First-principles data

low-density amorphous InGaZnO4 (5.24 g/cm³), In atom (neighbours O at 2.01, 2.04, 2.11 and 2.12 Å; nearest metal Ga at 3.05 Å; 2.68 Å from the defect) at an O vacancy (charge +1; the missing O was bonded to 1 In, 2 Ga and 1 Zn; nearest metals Ga at 1.8 Å, Ga at 1.9 Å, In at 2.7 Å, Zn at 2.9 Å and Zn at 3.7 Å) | LAK on r2SCAN geometries (remark: not checked against measurements; a learned potential made the glass; the isotropic part lacks core polarization; this form is never the stable one in HSE06) | isotropic hyperfine constant A_iso of ¹¹⁵In: -82.3 MHz | ¹¹⁵In HFCC (smallest-magnitude principal component): -78.4 MHz | ¹¹⁵In A-tensor principal value (middle by absolute value): -83.1 MHz | ¹¹⁵In HFCC (largest-magnitude principal component): -85.3 MHz